Calculated properties

We ran TASK on r2SCAN geometries on InAlP2 (P-4m2) doped with carbon to 6.8×10²⁰ cm⁻³ (6.25% of the indium sites) (ordered-alloy crystal, periodically repeated neutral dopant, fixed undoped r2SCAN cell, mirror-only (m) site, no spin–orbit coupling) (remark: not checked against measurements; another form is close in energy, and other methods may prefer it) and found that its computed mean energy of the lowest minority-spin impurity band in the gap above the valence band edge is 1.67 eV, its computed lower edge of the lowest minority-spin in-gap impurity band relative to the VBM is 1.59 eV, its computed upper edge of the lowest minority-spin in-gap impurity band above the VBM is 1.71 eV, its degree of occupation of the lowest minority-spin impurity band in the forbidden gap is 0.0 %, its localisation on the C atom of the lowest minority-spin in-gap impurity band is 37 % and its contribution of the neighbors of C to the lowest minority-spin impurity band in the gap is 22 %.